First-principles data

| Compound | Space group | Functional | Result |
|---|---|---|---|
| TlPb2OsO6 | P21/c, no. 14 | r²SCAN | net spin moment 0.10 μ_B/atom |
| BiPd2F8 | C2/m | r2SCAN+rVV10 | average Bader charge of Bi 2.34 e; average Bader charge of Pd 1.41 e; average Bader charge of F -0.64 e |
| ScHfN | P3m1, no. 156 | r²SCAN | colour parameter L* 70; CIELAB red-green coordinate a* 0.00; b* value 7; C* value in CIELAB color space 7 |
| Sr2AgGaF8 | C2/m, no. 12 | r2SCAN + SOC | VB spin splitting 0.00 meV; coefficient α of the SOC-induced valence-band spin splitting 0.00 eV Å; energy separation of the spin-split conduction bands 0.00 meV; conduction-band spin-splitting coefficient α 0.00 eV Å |
| Sc3Au2Ga4 | C2/m, no. 12 | r²SCAN | unscreened free-electron (Drude) plasma energy 3.18 eV; minimum unscreened plasma energy over polarizations 2.63 eV; first (lowest) plasmon energy 13.42 eV; solar absorptance αs (opaque) 44 %; VLT (10 nm film) 24 %; spectral extent of optical hyperbolicity 0.00 eV |
| YSc2P3 | P-3m1, no. 164 | r²SCAN | rigidity modulus 66.6 GPa; elastic modulus 163 GPa; Poisson ratio 0.22; crystal density 3.73 g/cm3; hydrostatic bulk modulus 97.3 GPa; universal anisotropy index A^U 0.31 |
| LaPtAs | P63/mmc, no. 194 | r²SCAN | Drude plasma frequency 1.55 eV; root-mean-square Fermi velocity 3.22 ×10⁵ m/s; ρλ 75.1 ×10⁻¹⁶ Ω m²; lowest Drude plasma frequency 1.22 eV; largest principal plasma frequency 1.70 eV; resistivity scaling figure of merit ρλ for the best axis 69.1 ×10⁻¹⁶ Ω m² |
| La6Au2C | P21/c, no. 14 | r²SCAN | number of interstitial electrons per formula unit 0.16 |